DFT results

Ga8Te5S3 (space group P3m1, No. 156), Sb(S) defect (site 2 of 3), 1 out of 9 / r2SCAN+rVV10 / substitution energy: 1.48 eV
BaSr3Rh2H10 (space group Pmm2) / PET-OMat-S (machine-learned potential) / shear sound speed (polycrystalline): 2.198 km/s / elastic-constant Debye temperature T_D: 297.8 K
MgSrGe (space group Pnma, No. 62), Bi(Ge) defect, 1 out of 8 / DFT-LDA (remark: doubtful: it includes the strain energy of another functional's geometry) / substitution energy: 0.04 eV
Ag6GaAl (space group P4/mmm), Mg substituting for Ag (next to 8 Ag and 4 Ga), 1 in 24 / DFT (PBEsol) (remark: doubtful) / substitution energy: -0.48 eV
AlCa3O (space group Pm-3m, No. 221) / r2SCAN meta-GGA / E_f: -1.40 eV/atom
SnZrS4 (space group C2/c, No. 15) / TM / theoretical direct gap E_g,dir: 1.138 eV
SnGeN2 (space group Ima2, No. 46) / r2SCAN meta-GGA / electron band mass: 0.27 m_e
SnAu3Ag (010) surface (space group C2/c, No. 15), film thickness 14.8 Å / HSE06 hybrid DFT / theoretical energy band gap: 0.00 eV
WMoS3Se (space group Cm), neutral Mo interstitial, 36-atom cell / r2SCAN+D3(BJ) / largest atomic shift in the host crystal: 0.156 Å
Al (space group I4/mmm, No. 139), Ir(Al) defect, dopant: Ir, 1.56% / DFT (PBEsol) / DOS within ~0.4 eV of E_F: 0.381 states/eV per atom
SrAuP (space group P-6m2) / HSE06 hybrid DFT (remark: doubtful: it includes the strain energy of another functional's geometry) / E_f: -0.94 eV/atom
In2Ni3PdZr2 (space group P-4m2, No. 115), Hf(Zr) defect, 1 out of 8 / r2SCAN+rVV10 / DOS within ~0.4 eV of E_F: 0.659 states/eV per atom
V2HfP (110) surface (space group Cmcm, No. 63), film thickness 12.6 Å / r2SCAN+D3(BJ)-ATM / DOS within ~0.2 eV of E_F: 0.633 states/eV per atom
Ni6MgGe6 (10-11) surface (space group P6/mmm, No. 191), film thickness 11.4 Å / r2SCAN meta-GGA / mean nearest-neighbour distance: 2.399 Å / extent of the slab's atomic coordinates along the surface normal: 11.30 Å / shortest interatomic distance: 2.318 Å
Zn3Sr (space group Pmmn, No. 59) / OFR2 (remark: doubtful: it includes the strain energy of another functional's geometry) / E_f: -0.22 eV/atom
Cu8Au (space group I4/mmm, No. 139) / PET-OMAD-S (machine-learned potential) / volume: 12.0 Å³ per atom